Calculations on amorphous Si28Sr26Al23Zr23 oxynitride with 44% N with r2SCAN with HSE06's shift (remark: a learned potential made the glass) yield a calculated optical band gap (Tauc) of 3.79 eV and an index of refraction at 633 nm of 1.997. Calculations on non-crystalline Ga24Sb18Se33Te25 with r2SCAN with HSE06's shift (remark: a learned potential made the glass; this method failed a lab check: Tauc gap, between like materials) yield a calculated optical band gap (Tauc) of 1.21 eV. Calculations on non-crystalline 90TiO2–10SiO2 (mol%) with r2SCAN with HSE06's shift (remark: a learned potential made the glass) yield a calculated optical band gap (Tauc) of 4.05 eV and an index of refraction at 633 nm of 2.349. With DFT-r2SCAN, we obtain for a-Fe73B22P5 (remark: a learned potential made the glass) a density ρ of 7.158 g cm⁻³, a mean coordination number ⟨r⟩ of 12.1, a mean nearest-neighbour bond distance of 2.456 angstrom and a formation energy E_f of -0.0370 eV/atom.